Calculated properties

When Am1 Bi1 O7 Ru2 in No. 74 is calculated with r²SCAN, the nearest neighbours (Ru–O) is 1.99 Å, the nearest neighbours (Am–O) is 2.22 Å and the nearest neighbours (Bi–O) is 2.25 Å.